Task: estimate the PET-OMAD-S (machine-learned potential) result for VCoGe (P63/mmc) (-2.4% biaxial strain in the (0001) plane).
Answer: E_strained − E_unstrained 19.23 meV per atom and average of the two in-plane principal stresses (tension taken as positive) -11.01 GPa

Q: What does DFT (LDA) give for TaIrCu4 (F-43m)?
A: The atomic volume is 12.1 A^3/atom.

Q: What does DFT-HSE06 give for Cu5Sn (F-43m)?
A: The density of states within about 0.2 eV of the Fermi energy is 0.359 states/eV per atom.

Q: What does DFT-r2SCAN give for MgYPt4 (F-43m)?
A: The Poisson's ratio from the Hill-averaged bulk and shear moduli is 0.324, the v_L (polycrystal) is 4.435 km s⁻¹, the aggregate shear-wave velocity V_S is 2.261 km s⁻¹ and the elastic Debye temperature θ_D is 288.4 K.

Task: estimate the OFR2 result for MgSc3Ag2 (P4/mmm).
Answer: density of states within about 0.2 eV of the Fermi energy 0.871 states/eV per atom

Task: estimate the rev-vdW-DF2 result for calcium indium oxide (Cmcm) (+0.5% biaxial strain in the (100) plane).
Answer: calculated smallest valence-to-conduction band gap at the same k-point 1.825 eV
Experimentally, unstrained CaIn2O4 (Pnma) has a band gap of 3.2 eV (powder, approximate, RuO2-loaded photocatalyst).

Task: estimate the MACE-MPA-0 (machine-learned potential) result for K3TaSeTe3 (R3m) (+2.4% uniaxial strain along [1-100]).
Answer: atomic volume 40.0 A^3/atom

Q: What does DFT-PBEsol give for In4Ga3P3As4 (R3m) (+1.5% uniaxial strain along [0001])?
A: The min. optical phonon freq. at Γ (imag. as negative) is 29.20 1/cm.

Task: estimate the B3PW91 result for B3As2Sb (P3m1) (-0.75% biaxial strain in the (10-10) plane).
Answer: calculated smallest valence-to-conduction band gap at the same k-point 2.707 eV

Q: What does DFT (LDA) give for Rb3KH4 (Cmmm)?
A: The G_H is 9.12 GPa, the Young's modulus (Voigt–Reuss–Hill average) is 23.52 GPa, the Poisson's ratio from the Hill-averaged bulk and shear moduli is 0.289, the v_L (polycrystal) is 3.332 km s⁻¹, the aggregate shear-wave velocity V_S is 1.814 km s⁻¹ and the elastic Debye temperature θ_D is 213.6 K.

Task: estimate the PBEsol on HSE06 bands + SOC result for SrCaZnN2 (I4mm).
Answer: mean mobility of electrons over crystal directions at room temperature 89.67 cm²/Vs, basal-plane component of the electron mobility tensor at room temperature 62.84 cm²/Vs and electron mobility (∥ c, 300 K) 143.3 cm²/Vs

Task: estimate the PET-OMAD-S (machine-learned potential) result for BaPt2As2 (I4/mmm).
Answer: G_H 33.72 GPa, Young's modulus (Voigt–Reuss–Hill average) 89.45 GPa, elastic tensor component C11 157.5 GPa, elastic tensor component C12 60.14 GPa, elastic tensor component C13 55.44 GPa and elastic tensor component C33 122.0 GPa

Q: What does MACE-MPA-0 (machine-learned potential) give for GaAl4PSb4 (R3m) (+3% biaxial strain in the (0001) plane) (remark: without LO-TO splitting)?
A: The highest Γ-point phonon frequency is 377 1/cm.

Q: What does DFT-PBEsol give for Mg2CdHgSe4 (I-4)?
A: The electron effective mass m* is 0.12 mₑ.

Task: estimate the DFT (LDA) result for Mg2CdZn3Te6 (P3m1) (+1.6% biaxial strain in the (0001) plane).
Answer: calculated smallest valence-to-conduction band gap at the same k-point 1.198 eV

Task: estimate the HISS result for TiNb2RuN2 (Imm2).
Answer: density of states within about 0.2 eV of the Fermi energy 0.300 states/eV per atom

Task: estimate the PBEsol+DMFT result for Zr2CrPt (Cmmm).
Answer: calculated energy gap 0.00 eV

Q: What does evGW0@PBEsol give for NaK3TiS4 (P-43m) (on the lattice of NaAg3TiS4)?
A: The calculated energy gap is 3.84 eV.

Q: What does SevenNet-l3i5 (machine-learned potential) give for Ca2ZrO4 (Pbam)?
A: The min. optical phonon freq. at Γ (imag. as negative) is 89.68 1/cm.

Q: What does DFT-PBEsol give for Co5As (Cmmm)?
A: The lattice parameter a is 3.496 Å, the unit cell dimension b is 10.63 Å, the c is 3.469 Å, the volumetric mass density is 9.522 g cm⁻³ and the mean NN distance is 2.416 Å.

Q: What does PET-OMAD-S (machine-learned potential) give for V5Mo2 (I4/mmm) (on the lattice of Ta5Mo2) (remark: without LO-TO splitting)?
A: The highest Γ-point phonon frequency is 202 1/cm.

Q: What does HSEsol give for Ga3AsSb2 (Pmm2)?
A: The calculated energy gap is 0.60 eV.

Task: estimate the DFT-r2SCAN result for Pd2HgCu3 (P4/mmm).
Answer: formation enthalpy -0.05 eV/atom

Task: estimate the DFT-r2SCAN result for KHgBiBr3Cl3 (P1).
Answer: atomic volume 34.7 A^3/atom

Q: What does PET-OMAD-S+D3(BJ) (machine-learned potential) give for Ba2AlTaO6 (Fm-3m)?
A: The v_L (polycrystal) is 6.362 km s⁻¹, the aggregate shear-wave velocity V_S is 3.671 km s⁻¹ and the elastic Debye temperature θ_D is 525.5 K.

Task: estimate the MS0 result for Si2CN4 (Aea2).
Answer: formation enthalpy -0.68 eV/atom

Task: estimate the PBEsol+DMFT result for TiZrTa2Si2 (I4mm).
Answer: largest paramagnetic-state d-shell local moment at long times 0.074 μ_B, maximum instantaneous local moment of a d shell 1.612 μ_B and quasi-particle mass in units of the bare band mass 1.052

Task: estimate the MACE-MPA-0 (machine-learned potential) result for 211 MAX phase vanadium aluminium carbide (-1.5% biaxial strain in the (11-20) plane).
Answer: min. optical phonon freq. at Γ (imag. as negative) 109.2 1/cm

Task: estimate the DFT-HSE06 result for NaSrAlF6 (P312) (remark: doubtful: two programs disagree under PBEsol).
Answer: calculated energy gap 9.12 eV

Q: What does DFT-HSE06 give for Mg2Cd2HgTe5 (R3m) (-3.6% biaxial strain in the (0001) plane, other dimensions held)?
A: The mean NN distance is 2.750 Å, the min. Cd–1NN distance is 2.767 Å and the longest Cd–neighbour distance in the first coordination sphere is 2.788 Å.

Q: What does WC give for Zn6TiO8 (Fm-3m) (-1.5% uniaxial strain along [111])?
A: The E_strained − E_unstrained is 1.220 meV per atom and the σ_uniaxial (tensile > 0) is -2.607 GPa.

Task: estimate the DFT (LDA) result for CaIn2Sb (C2/m).
Answer: density of states within about 0.4 eV of the Fermi energy 0.423 states/eV per atom